r2SCAN+rVV10 run on (0001)-oriented wurtzite-type Al₀.₆₇Sc₀.₃₃N between Zr-terminated ZrB₂(0001) electrodes at zero bias, 8 cation planes thick, ordered alloy with zigzag chains of the rarer cation, AlB2-type ZrB2 strained to fit the film, abrupt single-domain model, at the interface that the polarization points away from (remark: not checked against measurements) finished: areal density of Sc(film)–Zr(electrode) contacts = 10.9 per nm², minimum Sc(film)–Zr(electrode) interatomic distance d_min = 3.05 angstrom, mean contact distance between the film's scandium and the electrode's zirconium atoms = 3.08 angstrom